DFT results

Within DFT-r2SCAN, Hf2 Ni4 Si4 Ti1 (Immm) is found to have a V/N of 14 Å³/atom.
La2Au4Ga3Si (P-4m2) was studied in DFT-r2SCAN, where its V/N equals 21 Å³/atom.
Na2 S4 Ti1 U1 (P2/m) was studied in DFT-r2SCAN, where its V/N equals 21 Å³/atom.
Cs3 F9 La1 Na2 (P-3m1) was studied in DFT-r2SCAN, where its V/N equals 19 Å³/atom.
Within DFT-r2SCAN, Zr4CoAl (I422) is found to have a V/N of 20 Å³/atom.
Ti4Ta2C3S3 (C2/c) was studied in DFT-r2SCAN, where its V/N equals 13 Å³/atom.
Within r²SCAN+rVV10, I4 In2 Sr1 (C2/m) is found to have a V/N of 42 Å³/atom.
Al3 Ga1 La2 Pt4 (P-4m2) was studied in DFT-r2SCAN, where its V/N equals 20 Å³/atom.
Ir3 La2 Pt1 Sb4 (P-4m2) was studied in DFT-r2SCAN, where its V/N equals 22 Å³/atom.
Within r²SCAN+U+rVV10, Cl6 Cs2 Mn1 Pb1 (Fm-3m) is found to have a V/N of 30 Å³/atom.
Within r²SCAN+U, SrFeTi(PO4)3 (R3c) is found to have a V/N of 13 Å³/atom.
Within DFT-r2SCAN, Ba1 Ce2 Cu1 S5 (I4/mcm) is found to have a V/N of 23 Å³/atom.
ZrTi4Fe5 (P4/mmm) was studied in DFT-r2SCAN, where its V/N equals 14 Å³/atom.
As1 Cu1 F6 (Fm-3m) was studied in DFT-r2SCAN, where its V/N equals 15 Å³/atom.
Ba1 In6 Pd4 (P-6m2) was studied in DFT-r2SCAN, where its V/N equals 22 Å³/atom.
Fe1 Ir1 Rh4 (Pmmm) was studied in DFT-r2SCAN, where its V/N equals 14 Å³/atom.
Within DFT-r2SCAN, Li4 O6 Sb1 Tl1 (C2/m) is found to have a V/N of 10 Å³/atom.
Within r²SCAN+U, Fe1 Ge2 O7 Sr2 (P2₁2₁2) is found to have a V/N of 15 Å³/atom.
Within r²SCAN+rVV10, Cu1 Sr1 Te3 Y1 (Pnma) is found to have a V/N of 29 Å³/atom.
Within r²SCAN+rVV10, C₁₃H₁₄N₃O₄P (C2) is found to have a V/N of 9 Å³/atom.
Ca1 O6 Sr1 V2 (Pmc2₁) was studied in r²SCAN+U, where its V/N equals 11 Å³/atom.
Bi1 F6 Ru1 (R-3) was studied in DFT-r2SCAN, where its V/N equals 15 Å³/atom.
Cu2 Se7 U3 (P6₃) was studied in DFT-r2SCAN, where its V/N equals 23 Å³/atom.
Within DFT-r2SCAN, Ba4 La1 O12 Ta3 (Im-3m) is found to have a V/N of 15 Å³/atom.